DFT results

Crystal  Space group  System  Functional  Remark  Result
Sr3Ti2RhO9  P-3m1, No. 164  Bi_Ti, site fraction 1/6  DFT-r2SCAN  -  electronic density of states near the Fermi level (within about 0.4 eV) 0.220 states/eV per atom; spin polarization near the Fermi level -51.25 %; total magnetic moment per cell 2 μB; largest local magnetic moment (spin contribution) 0.366 μB
Sn5Ge3Si4  P3m1, No. 156  Al_Ge (next to 3 Ge and 1 Sn), site fraction 1/9  DFT-r2SCAN  doubtful  substitution energy 0.01 eV
CoCrO4 (cobalt chromate)  Cmcm, No. 63  (110) facet, 8.9 Å thick layer  DFT-PBEsol  doubtful  surface energy γ 1.51 J/m^2
CoPt3  P4/mmm, No. 123  -  PET-OMat-S (machine-learned potential)  -  elastic stiffness constant C44 85.92 GPa; isotropic Poisson ratio (VRH) 0.327; speed of sound (longitudinal, polycrystalline) 4.091 km/s; vt (polycrystal) 2.074 km/s; Debye temperature from elastic wave velocities 283.6 K